* Pb5Sn5S6Te4 (space group Cm), under biaxial strain of -1.2% in the (100) plane: GGA-PBE average volume per atom 29.8 Å3/atom